Simulation summary

[MACE-MPA-0 (machine-learned potential)] monoclinic AgCuIn2S2Te2 [C2]: mean atomic volume = 28.1 Å³ per atom
[PET-OMat-S (machine-learned potential)] tetragonal ScNi2P2 [I4/mmm]: mean atomic volume = 13.1 Å³ per atom